double perovskite tricalcium tungstate, (11-2) surface plane; DFT (r2SCAN); specific surface energy 1.2 J m-2
Mg3Pt5Ge (P4/nmm), (001) surface plane, another cut of the same face; DFT (r2SCAN); specific surface energy 1.4 J m-2
Al5P3Te3 (Cc), (30-1) surface plane; DFT (r2SCAN) (remark: may be polar); specific surface energy 0.7 J m-2
ScCuSb (P-6m2), (0001) surface plane; DFT (r2SCAN); specific surface energy 0.9 J m-2
Pd4Pt4Bi (I4/mmm), (411) surface; r2SCAN+rVV10; specific surface energy 1.8 J m-2
Cd2TeO5 (Cmcm), (110) surface plane; DFT (r2SCAN); specific surface energy 0.7 J m-2
MgGa2SiP4 (I-4), (110) surface plane; DFT (r2SCAN) (remark: may be polar); specific surface energy 0.9 J m-2
Ti7C6 (R-3), (12-32) surface plane; DFT (PBEsol); specific surface energy 2.1 J m-2